formula  space group  system  theory  result
hexagonal GaNbTiC  #187  neutral point defect C_i, 32-atom cell  optB88-vdW  density of states within about 0.4 eV of the Fermi energy 0.344 states/eV per atom
Zr3Ni4Si4  Immm  -  DFT-LDA  density of states within about 0.4 eV of the Fermi energy 0.420 states/eV per atom
tetragonal V3Ta2HfC6  #99  neutral point defect Va_V (site 1 of 3), 48-atom cell  SG4  density of states within about 0.4 eV of the Fermi energy 0.387 states/eV per atom
Fe2CoPt  I-4m2  neutral Co-on-Pt antisite, 36-atom cell  r²SCAN  density of states within about 0.4 eV of the Fermi energy 0.721 states/eV per atom; near-E_F spin polarization -64.16 %; net magnetic moment of the simulation cell (spin only) 75.21 μB; maximum local spin moment 3.129 μB
orthorhombic AuPd3La2Sb4  #21  -  r2SCAN+SOC  density of states within about 0.4 eV of the Fermi energy 0.362 states/eV per atom
triclinic ordered InAs0.25Sb0.75  #2  point defect S_As, 1 in 4  HSE  density of states within about 0.4 eV of the Fermi energy 0.434 states/eV per atom
tetragonal TaNb2TiC4  #123  neutral point defect Va_C (next to 2 Nb, 2 Ta and 2 Ti), 32-atom cell  HSE  density of states within about 0.4 eV of the Fermi energy 0.270 states/eV per atom
tetragonal FeNb2B2  #127  point defect Pt_Fe, 1 in 6  r²SCAN  density of states within about 0.4 eV of the Fermi energy 0.395 states/eV per atom; near-E_F spin polarization 8.13 %; net magnetic moment of the simulation cell (spin only) 10.86 μB; maximum local spin moment 2.320 μB
trigonal ZrPt3TeSe7  #156  neutral point defect Zr_i, 36-atom cell  rVV10  density of states within about 0.4 eV of the Fermi energy 0.426 states/eV per atom
cubic Bi2Pd3S2  #199  neutral point defect Va_Bi, 28-atom cell  GGA-PBEsol  density of states within about 0.4 eV of the Fermi energy 0.326 states/eV per atom
trigonal CuAu2Sc3  #164  -  TM  density of states within about 0.4 eV of the Fermi energy 0.805 states/eV per atom
RuPdGaAl  Pmmm  -  GGA-PBEsol  density of states within about 0.4 eV of the Fermi energy 0.314 states/eV per atom
rhombohedral Al5NiCo2  #166  -  r²SCAN  density of states within about 0.4 eV of the Fermi energy 0.624 states/eV per atom; near-E_F spin polarization -47.34 %; maximum local spin moment 1.779 μB
triclinic Cu2CaSb2O4Se2  #2  point defect P_Se, 1 in 8  DFT-LDA  density of states within about 0.4 eV of the Fermi energy 0.356 states/eV per atom
Ni3N  P6322  -  HISS  density of states within about 0.4 eV of the Fermi energy 0.351 states/eV per atom
orthorhombic Pt2MoSiGe2  #26  -  HSE  density of states within about 0.4 eV of the Fermi energy 0.182 states/eV per atom
rhombohedral CuPd3O6  #146  neutral point defect Va_Cu, 40-atom cell  BEEF-vdW  density of states within about 0.4 eV of the Fermi energy 0.497 states/eV per atom
monoclinic MoNb2TaS8  #8  -  rVV10  density of states within about 0.4 eV of the Fermi energy 0.607 states/eV per atom
monoclinic Ga3Sc5  #12  point defect In_Ga (site 2 of 2), 1 in 12  HSE  density of states within about 0.4 eV of the Fermi energy 0.573 states/eV per atom
rhombohedral In4Co  #166  point defect Ga_In (12-fold site), 1 in 28  GGA-PBEsol  density of states within about 0.4 eV of the Fermi energy 0.476 states/eV per atom
D0c AlPt3  -  -  r2SCAN+D3(BJ)-ATM  density of states within about 0.4 eV of the Fermi energy 0.476 states/eV per atom
rhombohedral Hf8C4N  #166  point defect Zr_Hf (3-fold site), 1 in 16  SCAN+rVV10  density of states within about 0.4 eV of the Fermi energy 0.342 states/eV per atom
hexagonal CoNb  #194  neutral point defect Va_Nb (6-fold site), 36-atom cell  r²SCAN  density of states within about 0.4 eV of the Fermi energy 1.103 states/eV per atom
monoclinic V3Ti2C4  #12  -  GGA-PBEsol  density of states within about 0.4 eV of the Fermi energy 0.422 states/eV per atom